DFT results

SnTaS2 (space group P63/mmc); DFT (r2SCAN); d_NN(Ta–S): 2.47 angstrom; d_NN(Sn–S): 2.83 angstrom
Sr₂IBr₃ (space group R3̄m); r2SCAN+rVV10; d_NN(Sr–Br): 3.05 angstrom; d_NN(Sr–I): 3.27 angstrom